DFT results

The In solute atom at the (111) surface of Rh (space group No. 225) (unreconstructed vicinal (332) surface, close-packed B-type steps (triangular microfacet), terrace width 12.3 Å, one In atom per 8.0 Å of step length) was studied in r2SCAN+rVV10 on rescaled PBEsol geometries (remark: this method missed its lab check; run without spin, though the metal is nearly magnetic), where its E_terrace − E_step (total energies at the most stable site of each kind, positive if the step is preferred) equals 0.32 eV, its change in step energy per unit length on moving In from the terrace to the step equals -40 meV/Å, its log₁₀(θ_step/θ_terrace) for the most favorable step and terrace sites in the dilute Boltzmann limit at 25 °C equals 5.4, its log₁₀(θ_step/θ_terrace) for the most favorable step and terrace sites in the dilute Boltzmann limit at 200 °C equals 3.4 and its log₁₀(θ_step/θ_terrace) for the most favorable step and terrace sites in the dilute Boltzmann limit at 400 °C equals 2.4.
The Mn solute atom at the (111) surface of Ir (space group No. 225) (unreconstructed vicinal (332) surface, close-packed B-type steps (triangular microfacet), terrace width 12.5 Å, one Mn atom per 8.1 Å of step length) was studied in r2SCAN+rVV10 on rescaled PBEsol geometries (remark: this method missed its lab check; a single point with large forces left, so relaxing it would change the energy), where its E_terrace − E_step (total energies at the most stable site of each kind, positive if the step is preferred) equals 0.45 eV, its change in step energy per unit length on moving Mn from the terrace to the step equals -55 meV/Å, its log₁₀(θ_step/θ_terrace) for the most favorable step and terrace sites in the dilute Boltzmann limit at 25 °C equals 7.6, its log₁₀(θ_step/θ_terrace) for the most favorable step and terrace sites in the dilute Boltzmann limit at 200 °C equals 4.8 and its log₁₀(θ_step/θ_terrace) for the most favorable step and terrace sites in the dilute Boltzmann limit at 400 °C equals 3.4.